Computed values

Q: What does r2SCAN molecular dynamics give for the recoil ejection of HfF5 from the surface of m-HfO2(-111) (bare, then O exchanged for 2 F, 10.7/nm²) (kick along the outward normal to the group HfF5 as a whole with ligands that it shared with its neighbours, which has 2 Hf-F and 3 F-Hf bonds to the surface and whose Hf lies 1.89 Å below the highest atom, 1.31 nm² cell at 0 K, one trajectory after a recoil of 8.789 eV, the departing fragment being the kicked atoms with any ligands that hung on them, less any that have broken away) (remark: may be off, as the trajectory didn't conserve energy well)?
A: The sum of the atomic-sphere magnetic moments of the departing fragment at 318 fs is 0.00 Bohr magnetons, the sum of the atomic-sphere magnetic moments of the departing fragment at 383.99 fs is 0.00 Bohr magnetons and the sum of the atomic-sphere magnetic moments of the departing fragment at 416.76 fs is 0.00 Bohr magnetons.

Task: estimate the r2SCAN molecular dynamics result for the recoil ejection of MgF4 from the surface of MgO(100) after 8.5 per nm² O-to-2 F replacements on the bare surface (kick along the outward normal to the group MgF4 as a whole with ligands that it shared with its neighbours, which has 1 Mg-O and 6 F-Mg bonds to the surface and whose Mg is outermost, 1.41 nm² cell at 0 K, one trajectory after a recoil of 11.25 eV, the departing fragment being the kicked atoms with any ligands that hung on them, less any that have broken away).
Answer: sum of the atomic-sphere magnetic moments of the departing fragment at 191.76 fs 0.00 Bohr magnetons

Task: estimate the r2SCAN molecular dynamics result for the recoil ejection of SiCl(OH) from the surface of rearranged amorphous SiO2 with OH, then modified by adding 1.4 HCl per nm² (E_recoil = 17.84 eV applied to SiCl(OH) as a whole along the outward surface normal, 2 Si-O surface bonds, Si 2.65 Å below the topmost atom, 1.45 nm² cell, 0 K, single trajectory, desorbing fragment = kicked atoms and any ligands dragged along, minus those lost) (remark: may be off, as the trajectory didn't conserve energy well; a learned potential made the glass).
Answer: sum of the atomic-sphere magnetic moments of the departing fragment at 170.2 fs 0.00 Bohr magnetons

Q: What does r2SCAN molecular dynamics give for the recoil ejection of SiF3 from the surface of H-terminated Si0.5Ge0.5(100)-(2×1) (one H per dimer atom) after addition of 4.9 HF per nm² (kick along the outward normal to the group SiF3 as a whole, which has 1 Si-Ge bond to the surface and whose Si lies 1.44 Å below the highest atom, 1.22 nm² cell at 0 K, one trajectory after a recoil of 4.797 eV, the departing fragment being the kicked atoms with any ligands that hung on them, less any that have broken away) (remark: may be off, as the trajectory didn't conserve energy well)?
A: The sum of the atomic-sphere magnetic moments of the departing fragment at 170.8 fs is 0.00 Bohr magnetons and the sum of the atomic-sphere magnetic moments of the departing fragment at 227.8 fs is 0.00 Bohr magnetons.

Task: estimate the r2SCAN molecular dynamics result for the recoil ejection of GaBr from the surface of a-InGaZnO4 with OH (reconstructed), OH → Br at 5.2 nm⁻² (kick along the outward normal to the group GaBr as a whole with ligands that it shared with its neighbours, which has 4 Ga-O and 1 Br-In bonds to the surface and whose Ga lies 2.33 Å below the highest atom, 1.16 nm² cell at 0 K, one trajectory after a recoil of 16.91 eV, the departing fragment being the kicked atoms with any ligands that hung on them, less any that have broken away) (remark: a learned potential made the glass).
Answer: sum of the atomic-sphere magnetic moments of the departing fragment at 11.8 fs 0.00 Bohr magnetons, sum of the atomic-sphere magnetic moments of the departing fragment at 23.8 fs 0.00 Bohr magnetons, sum of the atomic-sphere magnetic moments of the departing fragment at 37.3 fs 0.00 Bohr magnetons, sum of the atomic-sphere magnetic moments of the departing fragment at 50.8 fs 0.00 Bohr magnetons, sum of the atomic-sphere magnetic moments of the departing fragment at 65.8 fs 0.00 Bohr magnetons and sum of the atomic-sphere magnetic moments of the departing fragment at 80.8 fs 0.00 Bohr magnetons